First-principles data

With transition-state theory on rev-vdW-DF2//r2SCAN+rVV10, we obtain for the etch step (*Si)2(*SiCl)Si• + SF6(g) → (*Si)2(*SiCl)SiF + SF5(g) (the dangling bond taking F from SF6) on Si(100)-(2×1):Cl with one Cl per dimer atom (1.18 nm² surface cell) (remark: r2SCAN+rVV10 missed its lab check on barriers; semilocal DFT tends to lower or remove radicals' barriers) a decadic logarithm of the barrier-crossing frequency per vacant site in s⁻¹ from the gas at 1 Torr and 250 °C of 4.5 and a decadic logarithm of the barrier-crossing frequency per vacant site in s⁻¹ from the gas at 1 Torr and 600 °C of 4.4.